compound	functional	remark	Cu_Au–V_Au pair migration barrier along [1-10] [eV]	Cu_Au–V_Au pair migration barrier along [11-4] [eV]	barrier to copper migration by an interstitial or interstitialcy mechanism along [1-10] [eV]
Cu diffusion along the Σ9 (221)[1-10] symmetric tilt grain boundary in fcc Au	RPBE	the same calculation in r2SCAN missed its lab check	0.42	0.60	0.41